interstitial As at the Σ5 (210)[001] symmetric tilt grain boundary in diamond-cubic Si, most stable interstitial site, charge 0, one solute atom per 0.99 nm² by r²SCAN (remark: not checked against measurements) => E_seg vs. interstitial solute in bulk Si (E_seg < 0: segregation favored) -1.78 eV